We ran r2SCAN+rVV10 on monoclinic HgPbTl₂Br₄ in C2/m and found that its enthalpy of formation is -0.84 eV per atom.
When KNa2O(OH) in I4mm is calculated with r²SCAN, the enthalpy of formation is -1.36 eV per atom.
We ran r²SCAN on orthorhombic MgSc₂La in Immm and found that its enthalpy of formation is 0.04 eV per atom.
When rhombohedral Mo₆BaTe₈ in R3̄ is calculated with r2SCAN+rVV10, the enthalpy of formation is -0.51 eV per atom.
When tetragonal InPt₂Sc in P4/mmm is calculated with r²SCAN, the enthalpy of formation is -0.98 eV per atom.
When FePaGe2O8 in I-4m2 is calculated with r2SCAN+U, the enthalpy of formation is -2.34 eV per atom.
When orthorhombic PtNa₂O₃ in Fddd is calculated with r²SCAN, the enthalpy of formation is -1.33 eV per atom.
We ran r2SCAN+rVV10 on cubic Rb₂TeBr₆ and found that its enthalpy of formation is -1.19 eV per atom.
When orthorhombic Zn₃AuAg₄ in Pmm2 is calculated with r²SCAN, the enthalpy of formation is -0.05 eV per atom.
We ran r²SCAN on tetragonal Zn₄Au₂Y in P4₂/mnm and found that its enthalpy of formation is -0.45 eV per atom.
We ran r²SCAN on monoclinic Ga₃Nb₂Hf₄C₃ in C2/c and found that its enthalpy of formation is -0.79 eV per atom.
As measured, Ni3Si2 (Cmc21) has a formation enthalpy of -232.3 kJ/mol (298 K). We ran r²SCAN on orthorhombic Ni₃Si₂ in Cmcm and found that its enthalpy of formation is -0.50 eV per atom.
When Sc4Ir3Ag in R-3m is calculated with r²SCAN, the enthalpy of formation is -0.91 eV per atom.
When hexagonal GaPtMn in P6̄2m is calculated with r²SCAN, the enthalpy of formation is -0.63 eV per atom.
When trigonal RhBiCaO₆ in P3̄1c is calculated with r²SCAN, the enthalpy of formation is -1.38 eV per atom.
We ran r²SCAN on tetragonal Y₅GeP₄ in I4/m and found that its enthalpy of formation is -1.63 eV per atom.
When orthorhombic InPd₅Ba₁₂ in Immm is calculated with r²SCAN, the enthalpy of formation is -0.41 eV per atom.
When AgSbBrCl6 in C2 is calculated with r2SCAN+rVV10, the enthalpy of formation is -0.65 eV per atom.
Experimentally, UKO3 (Pm-3m) has a formation enthalpy of -1522.9 kJ/mol (powder, 298.15 K, solution calorimetry). We ran r2SCAN+U on perovskite UKO₃ and found that its enthalpy of formation is -3.18 eV per atom.
We ran r²SCAN on tetragonal Al₂Pt₂Ca in P4/nmm and found that its enthalpy of formation is -1.10 eV per atom.
As measured, VFeO4 (P-1) has a formation enthalpy of -277.72 kcal/mol (298 K). We ran r2SCAN+U on monoclinic VFeO₄ in C2/m and found that its enthalpy of formation is -2.04 eV per atom.
When monoclinic PaLaCs₂S₄ in P2/m is calculated with r2SCAN+rVV10, the enthalpy of formation is -1.94 eV per atom.
We ran r²SCAN on orthorhombic Ni₅CaP₃ in Cmcm and found that its enthalpy of formation is -0.77 eV per atom.
We ran r2SCAN+rVV10 on monoclinic Tl₅FrBr₆ in C2/m and found that its enthalpy of formation is -1.08 eV per atom.
When cubic AlMgCa₂ in Fm3̄m is calculated with r²SCAN, the enthalpy of formation is -0.17 eV per atom.
When YZn3Ga2 in C2/m is calculated with r²SCAN, the enthalpy of formation is -0.38 eV per atom.
When K2PtNp3O12 in R-3m is calculated with r2SCAN+U, the enthalpy of formation is -2.40 eV per atom.
When orthorhombic SnNiDy in Pnma is calculated with r²SCAN, the enthalpy of formation is -0.71 eV per atom.
When TiAs2 in C2/m is calculated with r²SCAN, the enthalpy of formation is -0.65 eV per atom.
When tetragonal IrCoMn₂Ti₂Si₂ in P4̄m2 is calculated with r²SCAN, the enthalpy of formation is -0.63 eV per atom.
When HfPd12Sn3 in P4/mmm is calculated with r²SCAN, the enthalpy of formation is -0.60 eV per atom.
We ran r2SCAN+U+rVV10 on cubic VSrCs₂I₆ in Fm3̄m and found that its enthalpy of formation is -1.51 eV per atom.